First-principles data

Task: estimate the r²SCAN+SOC result for the point defect H_i⁰ in orthorhombic CNTi3W [Imm2] (30-atom host supercell).
Answer: density of states within about 0.4 eV of the Fermi level 0.477 states/eV per atom

Task: estimate the PBE+D3(BJ) result for the point defect Ga_Te⁰ in hexagonal Ga2SeTe [P63mc] (32-atom host supercell) (remark: doubtful: the moment doesn't fit the electron count, so bands are partly filled on this k-mesh).
Answer: net spin moment of the cell 0.778 μB and largest spin moment on one atom 0.100 μB

Task: estimate the GGA-PBE result for the point defect V_Te⁰ (3-fold site) in a sheet of GeSb2Se2Te2 (28-atom host supercell) (remark: doubtful).
Answer: electron affinity 4.17 eV

Q: What does r²SCAN+D3(BJ) give for an isolated sheet of monoclinic GaNbS2Se2 [Pm] (1 layer thick)?
A: The mean distance to the nearest neighbour is 2.390 Å, the height between the outermost atoms is 3.134 Å, the lattice constant a is 3.543 Å and the lattice constant b is 6.494 Å.

Q: What does EAM (force field) give for cubic Pt [Fm-3m]?
A: The longitudinal speed of sound in a polycrystal is 4.111 km/s, the transverse speed of sound in a polycrystal is 1.700 km/s and the elastic Debye temperature is 231.9 K.
Experimentally, it has a longitudinal speed of sound of 4152 m/s (polycrystal), a transverse speed of sound of 1730 m/s (293 K) and a Debye temperature of 226 K (from elastic constants, derived from measured sound speeds).

Q: What does GGA-PBEsol give for monoclinic Hg2Te3Zn [Cc]?
A: The volume is 32.1 Å³ per atom.

Task: estimate the GGA-PBE result for the point defect Zn_Ag in rhombohedral Ag2BiCa4Pb [R-3m] (1-in-8 replacement).
Answer: lattice constant a 5.402 Å, lattice constant c 26.55 Å, mean distance from the doped site to its 14 nearest neighbours 3.535 Å and change in volume per atom 0.023 %

Task: estimate the GGA-PBEsol result for a neutral Sc vacancy (site 1 of 2) in YSc4N5 [C2/m] (30-atom cell) (remark: doubtful: the moment doesn't fit the electron count, so bands are partly filled on this k-mesh).
Answer: calculated widest gap near the Fermi level 0.426 eV and calculated gap between filled and empty levels 0.000 eV

Q: What does PET-OMAD-S (machine-learned potential) give for orthorhombic AsGa2P [Pmn21]?
A: The volume is 21.3 Å³ per atom.

Q: What does GGA-PBE give for the (100) face of orthorhombic GeHfO4 [Cmmm] (6.6 Å thick film)?
A: The surface energy is 0.60 J/m².

Q: What does GGA-PBE give for the (100) face of orthorhombic CaCdF4 [Pmmn] (3.9 Å thick film)?
A: The ionization potential is 7.45 eV.

Task: estimate the GGA-PBEsol result for hexagonal C2NbSi [P63mc] (remark: without LO-TO splitting).
Answer: highest zone-center phonon frequency 708 cm⁻¹

Q: What does r²SCAN give for the point defect V_Nb⁰ in trigonal NbSi2 [P3212] (27-atom supercell, Nb-rich conditions)?
A: The formation energy is 4.23 eV.

Task: estimate the GGA-PBEsol result for the (100) surface of FeB-type TiSi [Pnma] (6.5 Å film).
Answer: work function 3.01 eV

Q: What does rev-vdW-DF2 give for Pb substituting for Zr in ZrTi3N4 [Pm-3m] (1 in 4) (remark: doubtful: it includes the strain energy of another functional's geometry)?
A: The substitution energy is 8.86 eV.

Task: estimate the GGA-PBEsol result for the point defect V_In⁰ (site 2 of 2) in trigonal AlGaInN3 [P3m1] (36-atom cell, chemical potentials of the pure elements).
Answer: formation energy 5.71 eV

Q: What does GGA-PBEsol give for a thin (110)-oriented layer of AlCo (thickness ≈ 8 Å, Ge substituted for the outermost Al)?
A: The work function is 4.94 eV.

Task: estimate the PET-OMAD-S (machine-learned potential) result for Mo substituting for Nb in HfNbC2 [R-3m] (1 in 7).
Answer: substitution energy 1.47 eV

Q: What does GGA-PBEsol give for the (11-20) face of rhombohedral CSi3 [R3m] (8.2 Å thick film)?
A: The surface energy is 1.04 J/m².

Q: What does DFT-LDA give for rhombohedral Al2AsSb [R3m]?
A: The hole mass (harmonic mean over directions) is 0.199 m_e, the shear modulus (Hill average) is 34.68 GPa, the Young's modulus (Hill average) is 88.17 GPa, the elastic constant C11 is 115.9 GPa and the elastic constant C12 is 40.23 GPa.

Task: estimate the GGA-PBEsol result for InAsSb2Se2Te4 [Imm2].
Answer: calculated band gap 0.00 eV

Task: estimate the HSEsol result for the (010) face of monoclinic N2OSiTi [Cc] (11.6 Å thick film).
Answer: electron affinity 2.94 eV

Q: What does WC give for the (100) face of epsilon-Ag3Sn (9.8 Å thick film)?
A: The density of states within about 0.2 eV of the Fermi level is 0.258 states/eV per atom.

Q: What does LDA (VWN) give for the (10-10) face of trigonal Al2Si [P-3m1] (12.3 Å thick film)?
A: The density of states within about 0.2 eV of the Fermi level is 0.479 states/eV per atom.